Calculated properties

(101)-oriented V4MoIr5 surface (No. 123), 10.8 Å film | HSE06 (remark: doubtful: it includes the strain energy of another functional's geometry) | surface energy: 2.86 J/m2
Pt5Cu (P4/mmm), neutral C interstitial, 24-atom cell, Pt-rich | r2SCAN+D3(BJ) | formation energy: 1.98 eV